Computed values

Zn3CrO6 (P-1) / r²SCAN+rVV10 / crystallographic density Dx: 5.04 g/cm^3 / energy relative to the most stable decomposition products: 51 meV per atom / energy of cohesion: 4.29 eV/atom
Ag2InBS4 (I-4) / DFT-r2SCAN / crystallographic density Dx: 4.82 g/cm^3 / energy relative to the most stable decomposition products: 23 meV per atom / energy of cohesion: 3.72 eV/atom